Computed values

gas-phase addition Mo((CH3)3CN)2Cl2 + CH3OH → Mo((CH3)3CNH)((CH3)3CN)(CH3O)Cl2
functional: PW6B95-D3(BJ)//ωB97X-D3(BJ)
remark: not checked against measurements
reaction enthalpy at 298 K: -52.4 kJ/mol

gas-phase ligand exchange Rh(EtCp)(cod) + AlH3 → RhH(cod) + AlH2(EtCp), cod: 1,5-cyclooctadiene
functional: r2SCAN-D4//ωB97X-D3(BJ)
remark: not checked against measurements
reaction enthalpy at 298 K: 116.6 kJ/mol

the gas-phase ligand exchange HfHCl3 + BH3 → HfH2Cl2 + BH2Cl
functional: ωB97M-V//ωB97X-D3(BJ)
remark: not checked against measurements
reaction enthalpy at 298 K: 109.2 kJ/mol
Gibbs energy of reaction at 100 °C and 1 bar: 101.8 kJ/mol
Gibbs energy of reaction at 200 °C and 1 bar: 99.5 kJ/mol
Gibbs energy of reaction at 300 °C and 1 bar: 97.1 kJ/mol
Gibbs energy of reaction at 400 °C and 1 bar: 94.6 kJ/mol

the gas-phase ligand exchange ScCl3 + In(CH3)3 → Sc(CH3)Cl2 + In(CH3)2Cl
functional: PBE0-D3(BJ)//ωB97X-D3(BJ)
remark: not checked against measurements
reaction enthalpy at 298 K: 52.8 kJ/mol

bimolecular oxidative-addition reaction between Ru(CH2CHCHCH2)(CO)2(g) and SiH2Cl2(g) producing RuH(CH2CHCHCH2)(SiHCl2)(CO)2(g)
functional: PW6B95-D3(BJ)//ωB97X-D3(BJ)
remark: the same calculation in ωB97M-V missed its lab check on transition metals' reaction enthalpies; a species has a lower, rearranged form; the bond is only partly broken in the product
reaction enthalpy at 298 K: -126.2 kJ/mol

the gas-phase ligand exchange ZrH2Cl2 + SiH4 → ZrH3Cl + SiH3Cl
functional: r2SCAN-D4//ωB97X-D3(BJ)
remark: not checked against measurements
reaction enthalpy at 298 K: 138.4 kJ/mol

the gas-phase abstraction Ir(Me-amd)(CO)2 + NH2 → Ir(CH3NC(CH3)NCH2)(CO)2 + NH3, Me-amd: N,N'-dimethylacetamidinate
functional: ωB97M-V//ωB97X-D3(BJ)
remark: this method missed its lab check on transition metals' reaction enthalpies
reaction enthalpy at 298 K: -81.9 kJ/mol
Gibbs energy of reaction at 100 °C and 1 bar: -76.4 kJ/mol
Gibbs energy of reaction at 200 °C and 1 bar: -75.7 kJ/mol
Gibbs energy of reaction at 300 °C and 1 bar: -75.1 kJ/mol
Gibbs energy of reaction at 400 °C and 1 bar: -74.6 kJ/mol

exchange reaction SnCl2(g) + AlH(CH3)2(g) → SnHCl(g) + Al(CH3)2Cl(g)
functional: ωB97M-V//ωB97X-D3(BJ)
remark: not checked against measurements
reaction enthalpy at 298 K: -25.9 kJ/mol
Gibbs energy of reaction at 100 °C and 1 bar: -26.2 kJ/mol
Gibbs energy of reaction at 200 °C and 1 bar: -26.4 kJ/mol
Gibbs energy of reaction at 300 °C and 1 bar: -26.5 kJ/mol
Gibbs energy of reaction at 400 °C and 1 bar: -26.6 kJ/mol